| Compound | System | Method | Remark | Hf 4f7/2 binding energy (referenced to the vacuum level of the adsorbate-free surface, calibrated to one measured line) [eV] |
|---|---|---|---|---|
| hydroxylated m-HfO₂(-111) with terminal and bridging OH coverages of 2.3 and 2.3 nm⁻² | Hf atom (bonded to 4 F, and to 2 O of the surface) of intact adsorbed HfF4, surface coverage 0.76 nm⁻² | HSE06 ΔSCF on r2SCAN+rVV10 geometries | its lab check passed, but had no case like this; its calibration, in a metal, may not carry over; less sure for a transition metal in a compound | 22.35 |